Calculated properties

Calculations on gaseous RhMeCl2⁺ (doublet, cation of: dichloro(methyl)rhodium) with ωB97X-D3(BJ) (remark: a ground state's spin is unsure) yield a Hirshfeld charge on Rh of 0.71 e, a net Hirshfeld charge on the Me ligand of 0.19 e, a lowest net atomic charge on Cl from Hirshfeld population analysis of 0.03 e, a maximum Hirshfeld partial charge among the Cl atoms of 0.08 e, a Hirshfeld spin population on the Rh atom of 0.70 and an integrated Hirshfeld spin density on the methyl group of -0.02.